DFT results

crystal; space group; system; method; result
Ga2Cu3NiHf2; P3m1, No. 156; neutral vacant Ga site (next to 6 Cu), 32-site supercell, all Δμ = 0 relative to the elemental phases; r²SCAN; E_form 2.55 eV
ZrCr2S4; C2/m, No. 12; (001) face, slab thickness = 10.8 Å; HSE; calculated electronic band gap 0.00 eV
PtBa2Si; Amm2, No. 38; (010) face, slab thickness = 10.1 Å; SG4; WF 2.43 eV
Ga3Cu4AgY2; C222, No. 21; Si atom occupying a Ga lattice site (4-fold site), 1 of 9 replaced; HSE; density of states within about 0.4 eV of the Fermi energy 0.421 states/eV per atom